DFT results

GaN (gallium nitride), B–Fe defect pair (B_Ga–Fe_Ga), charge +1, spin 3, about C1 symmetry, nucleus: Ga with 4 N at 1.93 to 1.95 Å, 5.5 Å from the atom with the most spin by HSE06 hybrid DFT (remark: a state with opposed spins is lower; not HSE06's ground state) → CQ(⁶⁹Ga) 12.9 MHz, asymmetry parameter η 0.05, Voronoi atomic spin population ρ -0.005 electrons, s contribution to the site's PAW-sphere spin magnetisation -0.006 electrons, PAW-sphere p spin population of the atom -0.011 electrons, d-orbital spin population in the atom's PAW sphere 0.009 electrons
beta-Ga2O3 in C2/m, Li on Ga's site next to Si on Ga's site, charge 0, spin 1/2, on the Ga site with 4 O at a mean 1.84 Å and the Ga site with 4 O at a mean 1.84 Å, about C1 symmetry, nucleus: Ga with 4 O at 1.83 to 1.87 Å, 3.34 Å from the atom with the most spin by PBEsol on HSE06 geometries → CQ(⁶⁹Ga) 16.0 MHz, Voronoi atomic spin population ρ -0.001 electrons
InGaZnO₄ (IGZO) in #10, N–vacancy defect pair (N_O–V_In), Ga and Zn ordered in rows, charge +1, spin 1/2, on the In site with 6 O at a mean 2.19 Å and the O site with 1 Ga and 3 In at a mean 2.15 Å, about C1 symmetry, nucleus: Ga with 5 O at 1.86 to 2.11 Å, 2.95 Å from the atom with the most spin by HSE06 hybrid DFT → CQ(⁶⁹Ga) 28.4 MHz, asymmetry parameter η 0.10, Voronoi atomic spin population ρ 0.003 electrons, s contribution to the site's PAW-sphere spin magnetisation 0.001 electrons, PAW-sphere p spin population of the atom 0.002 electrons, d-orbital spin population in the atom's PAW sphere 0.001 electrons
4H-silicon carbide, Cl–Ga defect pair (Cl_C–Ga_Si), 4H polytype, charge +1, spin 1/2, on the hexagonal site of C and the hexagonal site of Si, about Cs symmetry, nucleus: Ga with 3 C at 1.93 Å and 1 Cl at 2.36 Å, part of the defect, 3.9 Å from the atom with the most spin by r2SCAN on HSE06 geometries → CQ(⁶⁹Ga) 105 MHz, Voronoi atomic spin population ρ 0.000 electrons
θ-alumina in #12, Ga–Hf defect pair (Ga_Al–Hf_Al), charge 0, spin 1/2, on the Al site with 4 O at a mean 1.77 Å and the Al site with 6 O at a mean 1.93 Å, about C1 symmetry, nucleus: Ga with 4 O at 1.86 to 1.87 Å, part of the defect, 2.93 Å from the atom with the most spin by r2SCAN on HSE06 geometries (remark: this charge is never the stable one) → CQ(⁶⁹Ga) 15.5 MHz, Voronoi atomic spin population ρ 0.167 electrons